DFT results

Compound & Space group & System & Method & Remark & Average electron effective mass [m0] \\
\hline
Li16TaNbP8O & R3 & +1.5% biaxial strain in the (0001) plane, other dimensions held & DFT (PBEsol) & - & 0.67 \\
Cs2SnCl3I3 & R3m, rhombohedral & - & DFT (PBEsol) & - & 0.28 \\
ordered Mg0.5Zn0.5HfO3 & R3, rhombohedral & - & DFT (PBE) & - & 0.43 \\
ordered In0.5Ga0.25Al0.25P & Cm, monoclinic & on the lattice of In2GaAlAs4 & DFT (PBE) & - & 0.04 \\
ordered Mg0.875Zn0.125O & Cmmm, orthorhombic & -0.75% uniaxial strain along [100] & DFT-LDA & - & 0.36 \\
GaAl2P2Sb & Imm2, orthorhombic & - & WC & - & 0.16 \\
Na2BiNbO6 & R-3, rhombohedral & at 2 GPa & DFT (PBE) & - & 0.53 \\
Pb2TiSnO6 & P4/mmm, tetragonal & - & SCAN & doubtful & 0.76 \\
α-mercury(I) molybdate & - & +1.6% uniaxial strain along [001] & rev-vdW-DF2 & - & 0.55 \\
ordered Al0.75Ga0.25As & P-43m, cubic & +1.5% biaxial strain in the (111) plane & r2SCAN meta-GGA & - & 0.15 \\
potassium tetrathiophosphate & I-42m, tetragonal & - & DFT (PBEsol) & - & 0.49 \\
ordered PbMo0.5W0.5O4 & I-4, tetragonal & -3% uniaxial strain along [110] & GLLB-SC & doubtful & 1.66 \\
PbCdS2 & P3m1, trigonal & - & r2SCAN meta-GGA & - & 0.42 \\
Ga2AlN3 & P63mc, hexagonal & +1.12% shear strain between [0001] and [11-20] & DFT (PBEsol) & - & 0.21 \\
BAlN2 & P3m1 & - & optB86b-vdW & - & 0.50 \\
ordered Ba0.5Sr0.5TiO3 & R3m, rhombohedral & - & DFT (PBEsol) & - & 0.76 \\